When inverse Heusler RhFe₂Ge is calculated with PBE, the site magnetic moment (max.) is 2.87 Bohr magnetons, the net magnetization is 1.14 T, the magnitude of the spin polarisation P at the Fermi energy is 48 % and the energy advantage of parallel spin alignment over the best alternative arrangement is 104 meV per magnetic atom.